Simulation summary

[r²SCAN] Cu in Fm-3m, Ag-F pair (Ag on Cu's site and F on Cu's site), 108-site supercell, 4.14 Å apart, on lattice sites 4.37 Å apart, sharing 2 host neighbours: excess relaxation volume of the pair over the two separated defects combined = -0.1 Å3, maximum host-atom displacement = 0.08 Å, QTAIM atomic charge q(Ag) = -0.17 e, shortest Ag-Cu interatomic distance = 2.58 Å, distance of the silver atom from its nominal lattice position = 0.01 Å, QTAIM atomic charge q(F) = -0.75 e
[r²SCAN] cubic aluminum in No. 225, Ru_Al–Ru_Al defect pair, 108-site supercell, pair separation 4.83 Å, lattice-site separation 4.88 Å, 2 common host neighbors: excess relaxation volume of the pair over the two separated defects combined = 1.5 Å3, maximum host-atom displacement = 0.08 Å, QTAIM atomic charge q(Ru) = -3.21 e, shortest Ru-Al interatomic distance = 2.74 Å, distance of the ruthenium atom from its nominal lattice position = 0.03 Å